Computed values

We ran PBEsol on perovskite (SrTiO3)_8 containing 2 Sr-site Ca and 2 Ti-site Hf (disorder modeled by one quasirandom supercell at zero stress) (remark: not checked against measurements; the perovskite cell's tilts and polarity may come from its cation order) and found that its ΔEf w.r.t. 0.75 SrTiO3 + 0.25 CaHfO3 (both perovskite) is 96.3 meV per formula unit.